Calculated properties

DFT (PBEsol) run on tetragonal Li₃InAl₂S₆ in I4̄, No. 82, using the Li₃InAl₂Se₆ cell parameters finished: calculated smallest direct gap = 2.684 eV
DD-PBE0 run on monoclinic SnSi₃Ge₆ in Cm, No. 8, at 2 GPa finished: calculated smallest direct gap = 0.912 eV
sX-LDA run on trigonal ZrSn₂S₅Se in P3m1, No. 156, +1.6% equibiaxial strain in (0001) finished: calculated smallest direct gap = 1.777 eV, energy relative to the unstrained cell = 5.588 meV/atom, mean in-plane stress, positive in tension = 2.480 GPa
rVV10 run on orthorhombic potassium nitrite in Imm2, No. 44 finished: calculated smallest direct gap = 2.495 eV
B3LYP+SOC run on rhombohedral Hg₂Zn₃S₂Te₃ in R3m, No. 160, under +1.5% shear between [11̄00] and [112̄0] finished: calculated smallest direct gap = 0.305 eV, energy relative to the unstrained cell = 0.341 meV/atom, shear stress = 0.314 GPa
GAM run on ZnPbP2 in I-42d, on the lattice of ZnSnP2 finished: calculated smallest direct gap = 0.391 eV
hybrid DFT (HSE06) run on orthorhombic Ge₂Si in Imm2, No. 44 finished: calculated smallest direct gap = 1.649 eV
DFT (PBEsol) run on orthorhombic Ca₂CO₄ in Pnma, No. 62 finished: calculated smallest direct gap = 3.907 eV
DD-r2SCANH run on CsIF in I4/mmm finished: calculated smallest direct gap = 4.561 eV
evGW0@r2SCAN run on ferroelectric lithium tantalate, +1.6% equibiaxial strain in (101̄0) finished: calculated smallest direct gap = 5.822 eV; vs measured: unstrained LiTaO3 (R3c): smallest direct gap 4.9 eV (298 K)
PBE0 run on rhombohedral In₂Al₃Sb₄As in R3m, No. 160 finished: calculated smallest direct gap = 1.202 eV
hybrid DFT (HSE06) run on trigonal SnHgS₂ in P3m1, No. 156, +1.5% strain applied along the [112̄0] axis (remark: doubtful: two programs disagree under PBEsol) finished: calculated smallest direct gap = 0.926 eV
hybrid DFT (HSE06) run on AlP in P42/mnm finished: calculated smallest direct gap = 2.585 eV; vs measured: AlP (cubic, F-43m): smallest direct gap 3.6 eV (4.2 K, at Γ point)
MS-PBEl run on hexagonal ScTlSSe in P6̄m2, No. 187 finished: calculated smallest direct gap = 1.831 eV
DFT (LDA) run on AlB2N3 in Cm, at 8 GPa finished: calculated smallest direct gap = 3.186 eV
hybrid DFT (HSE06) run on monoclinic CdAsS₂Br in C2/m, No. 12 finished: calculated smallest direct gap = 1.768 eV